Calculated properties

With PBEsol, we obtain for the P_Se defect in a sheet of ordered AlTe0.5Se0.5 (1 out of 9) a cell parameter a of 3.903 Å, a thickness between the outermost atoms of 5.062 Å, an average nearest-neighbor distance at the 3-coordinate dopant site of 2.365 Å and a change in the in-plane area per atom of 0.370 %.

With PBEsol, we obtain for the Ti_Zr defect (site 3 of 3) in Zr5Al2C3 (C2/m) (1 out of 15) a cell parameter a of 5.692 Å, a length of lattice vector b of 3.286 Å, a c-axis length of 17.18 Å, an average nearest-neighbor distance at the 3-coordinate dopant site of 2.156 Å and a volumetric strain based on volume per atom of -1.353 %.

Calculations on the Zn_Pt defect in Fe4PtNi3 (Cmmm) (1 out of 4) with PBE yield a cell parameter a of 5.105 Å, a length of lattice vector b of 7.326 Å, a c-axis length of 5.115 Å, an average nearest-neighbor distance at the 12-coordinate dopant site of 2.560 Å and a volumetric strain based on volume per atom of -0.867 %.

Calculations on the N_C defect in NbSiC2 (P-4m2) (1 out of 16) with PBEsol yield a cell parameter a of 3.165 Å, a c-axis length of 4.829 Å, an average nearest-neighbor distance at the 4-coordinate dopant site of 1.985 Å and a volumetric strain based on volume per atom of -1.078 %.